Simulation summary

[DFT (r2SCAN)] Hf3MoN6WZr (No. 146), -1.2% biaxial strain in the (0001) plane: DOS within ~0.4 eV of EF = 0.372 states/eV per atom, strain energy per atom = 5.372 meV/atom, average in-plane normal stress (+ tensile, − compressive) = -6.532 GPa